Simulation summary

Compound & Space group & Theory & Mean distance from the Cu site to its 14 nearest neighbours [Å] \\
\hline
H2CuSiO4 & Pm & PBEsol & 2.439 \\